PBEsol predicts that Ni2GeSi [Pmc21] (+2.4% biaxial strain in the (001) plane, other dimensions held) has a density of states within about 0.2 eV of the Fermi level of 0.312 states/eV per atom, an energy relative to the unstrained cell of 15.19 meV/atom and a mean in-plane stress, positive in tension of 7.755 GPa.

r2SCAN gives Ni3Sn-type MoRh3 (remark: doubtful) a density of states within about 0.2 eV of the Fermi level of 0.791 states/eV per atom.

PBE+D3(BJ) predicts that In2SeS [P-6m2, #187] (under uniaxial strain of -1% in the [11-20] direction) has a volume of 28 Å³ per atom.

LAK predicts that Pb9Si7 [Cm, #8] has a density of states within about 0.4 eV of the Fermi level of 0.144 states/eV per atom.